First-principles data

compound; space group; theory; result
La3RuPt2Sn3; P-62m, hexagonal; r2SCAN; "average net Bader charge per La atom 1.50 e; average net Bader charge per Ru atom -0.98 e; average net Bader charge per Pt atom -1.55 e; average net Bader charge per Sn atom -0.13 e"
Y3Ni4Ga4; I-43m, cubic; r2SCAN; "average net Bader charge per Y atom 1.59 e; average net Bader charge per Ni atom -0.66 e; average net Bader charge per Ga atom -0.53 e"